Simulation summary

## Ca5Ge3 on SiGe(001)
r2SCAN with HSE06 band edges results
Schottky barrier to the conduction band: 0.518 eV
Schottky barrier to the valence band: 0.517 eV

## cubic LiF(100) with a cubic ScPt₃(100) overlayer, coincidence cell 2
r2SCAN+rVV10 results
remark: this method failed a lab check: work of separation
ideal work of separation (W_sep): 0.492 J/m^2

## P4/nmm LaSF(001) on I-42d CdGeAs2(100)
r2SCAN+rVV10 with HSE06 band edges results
Ev(LaSF) - Ev(CdGeAs₂): -2.44 eV
Ec(LaSF) - Ec(CdGeAs₂): -0.544 eV

## single-layer Bi₂Te₃ on a graphite electrode
r2SCAN+rVV10 with HSE06 band edges results
remark: this method failed a lab check: a barrier's change between two contacts, against spectra
Schottky barrier to the valence band: 1.08 eV

## Hf₂CN in No. 123
r²SCAN results
magnetic moment: 0.00 Bohr magnetons per atom

## rhombohedral Ni₃Se₂(10-11) with a cubic Al(100) overlayer, coincidence cell 2
r2SCAN+rVV10 results
ideal work of separation (W_sep): 1.67 J/m^2
closest atomic contact across the interface: 2.32 Å
contact potential difference (CPD): -0.289 eV

## Pm-3m LaSn3(100) on P63mc AlN(10-10)
r2SCAN+rVV10 results
closest atomic contact across the interface: 2.43 Å
interface dipole Δ: -0.568 eV

## rhombohedral Ba₃P₂O₈(01-15) with a tetragonal FePd(001) overlayer
r2SCAN+rVV10 results
closest atomic contact across the interface: 2.06 Å
interface dipole Δ: 1.93 eV

## tetragonal Nb₅Te₄(100)/monoclinic PbTi₃O₇(100) contact
r2SCAN+rVV10 with HSE06 band edges results
remark: this method failed a lab check: a barrier's change between two metals on one substrate
Schottky barrier to the conduction band: 0.788 eV
Schottky barrier to the valence band: 2.50 eV

## γ′-Pt₃Al
r²SCAN results
bulk elastic modulus: 248 GPa

## cubic Mg₂Ge(110) covered by cubic BaSe(100)
r2SCAN+rVV10 with HSE06 band edges results
Ev(BaSe) - Ev(Mg₂Ge): -1.79 eV
Ec(BaSe) - Ec(Mg₂Ge): 0.460 eV

## hexagonal MoSe₂(0001) covered by rhombohedral KDyS₂(10-14)
r2SCAN+rVV10 with HSE06 band edges results
remark: 4f levels left out
Ev(KDyS₂) - Ev(MoSe₂): -0.206 eV
Ec(KDyS₂) - Ec(MoSe₂): 1.55 eV

## Ama2 Sr2SnS4(010) on I4/mcm Ba3SiO5(112), fit 2
r2SCAN+rVV10 results
ideal work of separation (W_sep): 1.21 J/m^2
closest atomic contact across the interface: 2.43 Å
interface dipole Δ: 2.04 eV

## Al-terminated LiAlO₂(101) (γ-LiAlO2 type) with a CuAu(101) overlayer
r2SCAN+rVV10 results
remark: this method failed a lab check: a work of adhesion's change between two substrates
separation work: 1.28 J/m^2
work of adhesion (limited to the metal's work of cohesion): 1.28 J/m^2
contact angle: 95.3 deg

## P-62m SrP(10-10) on Ia-3 Lu2O3(110)
r2SCAN+rVV10 with HSE06 band edges results
Ev(SrP) - Ev(Lu₂O₃): 3.45 eV
Ec(SrP) - Ec(Lu₂O₃): -1.13 eV

## tetragonal Ca₂ZnN₂(001) covered by HfO₂(100) [Pca2₁]
r2SCAN+rVV10 with HSE06 band edges results
Ev(HfO₂) - Ev(Ca₂ZnN₂): -3.31 eV
Ec(HfO₂) - Ec(Ca₂ZnN₂): 1.13 eV